Computed values

Selenium-site bromine in vanadium selenide V2Se [No. 129] (1 in 8) was studied in PBEsol+DMFT, where its maximum long-time d-shell magnetic moment in the paramagnetic phase equals 0.333 μB and its largest unscreened (instantaneous) d-shell local moment equals 1.952 μB.
A nanosheet of TaSiTe [No. 129] (2 layers) was studied in r²SCAN+D3(BJ), where its calculated electronic band gap equals 0.00 eV.
Within r²SCAN+rVV10, niobium-site manganese (site 2 of 2) in NbS3-I [No. 2] (1 in 8) is found to have a total spin magnetic moment of the cell of 4.001 μB and a maximum spin magnetic moment on a single atom of 3.850 μB.
Aluminum-site silicon in cesium lithium aluminum chloride Cs2LiAlCl6 [No. 225] (1 in 4) was studied in DFT-LDA, where its total spin magnetic moment of the cell equals 1 μB and its maximum spin magnetic moment on a single atom equals 0.343 μB.
The (010) surface of lanthanum nickel silicide La3NiSi3 [No. 44] (10.8 Å film) was studied in EV93, where its electronic density of states near the Fermi level (within about 0.2 eV) equals 1.008 states/eV per atom.
Within HSE06 hybrid DFT, α-Mg3N2 is found to have a calculated maximum gap around the Fermi energy of 2.790 eV and a calculated energy gap between occupied and unoccupied states of 2.790 eV. As measured, it has a band gap of 2.8 eV (anti-bixbyite).
the zirconium vanadium molybdenum germanide ZrVMoGe2 [No. 26] was studied in r2SCAN meta-GGA, where its S-wave velocity of the polycrystalline material equals 3.409 km/s and its θD from the mean sound velocity equals 446.5 K.
Within r²SCAN+D3(BJ)-ATM, the hafnium tungsten oxide Hf3WO8 [No. 3] is found to have an electronic density of states near the Fermi level (within about 0.4 eV) of 0.503 states/eV per atom.
Within HSE06 hybrid DFT, the (010) surface of Y2Zr2O7 [C2/m] (14.1 Å film) is found to have an electron affinity χ of 1.56 eV.
A neutral O interstitial in Pt5S5Se4Te [P3m1] (45-atom cell, from the pure elements) was studied in r²SCAN+D3(BJ)-ATM, where its formation enthalpy equals -1.04 eV.
Within DFT (PBEsol), the neutral chlorine vacancy in potassium nickel iridium chloride KNiIrCl6 [No. 149] (27-atom cell) is found to have an average outward relaxation of the first-neighbor shell around the defect of 0.042 Å and a maximum change in position of a host atom of 0.233 Å.
Arsenic-site germanium in a sheet of AsP (6.25% Ge) was studied in HSEsol, where its IP equals 5.91 eV.
Within r2SCAN meta-GGA, ordered W0.5Mo0.5PSb [No. 8] is found to have an electronic density of states near the Fermi level (within about 0.4 eV) of 0.240 states/eV per atom.
Within DFT-LDA, the vanadium cobalt nickel silicide V2Co3NiSi6 [No. 160] is found to have an electronic density of states near the Fermi level (within about 0.4 eV) of 0.439 states/eV per atom.
Ti4CoAl3 [Cm] was studied in r2SCAN meta-GGA, where its electronic density of states near the Fermi level (within about 0.4 eV) equals 0.887 states/eV per atom.
Within PET-MAD-S 1.6 (machine-learned potential), the neutral zinc vacancy (8-fold site) in Sc-Pt-Zn compound Sc3Pt2Zn9 [No. 12] (28-atom cell, from the pure elements) is found to have a formation enthalpy of 0.86 eV.